Calculated properties

RhCo₆Ni (Pm, monoclinic) by DFT-PBEsol => average distance from the Rh site to its 12 nearest neighbors 2.516 Å